Simulation summary

When FrRaSiPN4 (Cmc21) is calculated with r2SCAN+D4, the cell volume per atom is 17.1 Å³/atom.

We ran r²SCAN on trigonal Li2Mg3Al2Te2Se5 (P-3m1, No. 164) and found that its cell volume per atom is 24.1 Å³/atom.